Calculations on Ni5CuIn2 in #166 with PET-OMat-S (machine-learned potential) yield a V/N of 13.2 Å³ per atom.
Calculations on Mg3MoN4 in C2/m with MACE-MPA-0 (machine-learned potential) yield a formation energy from the elements of -0.81 eV/atom.
Calculations on Hf2Si3N5 in #139 with vdW-DF yield a density of states N(E) averaged over approximately EF ± 0.2 eV of 0.194 states/eV per atom.
With PET-OMat-S (machine-learned potential), we obtain for VIr4Pd3 in I4/mmm a formation energy from the elements of -0.10 eV/atom.
Calculations on USb2 in #205 with GGA-PBEsol yield a net spin moment of 0.67 μB/atom.
With SOGGA11, we obtain for CaFe2Si2 in #139 (uniaxial strain ε = -1% along [001]) a net spin moment of 0.19 μB/atom.
With GGA-PBEsol, we obtain for SrReF6 in #166 (remark: without LO-TO splitting) a highest optical phonon frequency at Γ of 633 cm^-1.
With LDA (VWN), we obtain for Cu2Sn3Pb in Pn-3m (remark: doubtful) a density of states N(E) averaged over approximately EF ± 0.4 eV of 0.541 states/eV per atom.